DFT results

rVV10 gives the Fe$_{W}$ defect in ordered W$_{0.25}$Mo$_{0.75}$Se$_{0.5}$Te$_{1.5}$ [No. 156] (1 out of 4) (remark: doubtful: the moment doesn't fit the electron count, so bands are partly filled on this k-mesh) a net spin moment of the cell of 2.145 μB and a largest spin moment on one atom of 2.222 μB.
revPBE+D3(BJ) gives the V$_{N}$ (q = 0) defect (site 2 of 4) in ordered In$_{0.25}$Al$_{0.75}$N [No. 156] (32 atoms per supercell) (remark: doubtful: the moment doesn't fit the electron count, so bands are partly filled on this k-mesh) a net spin moment of the cell of 0.513 μB and a largest spin moment on one atom of 0.034 μB.
SCAN predicts that the Hf$_{Ta}$ defect (5-fold site) in TaNbO$_5$ [No. 25] (1 out of 4) (remark: doubtful: the moment doesn't fit the electron count, so bands are partly filled on this k-mesh) has a net spin moment of the cell of 0.854 μB and a largest spin moment on one atom of 0.077 μB.
PBE+D3(BJ) predicts that the Nb$_{W}$ defect (site 1 of 2) in ordered W$_{0.5}$Mo$_{0.5}$S$_{1.25}$Se$_{0.75}$ [No. 156] (1 out of 6) (remark: doubtful) has a net spin moment of the cell of 0.252 μB and a largest spin moment on one atom of 0.050 μB.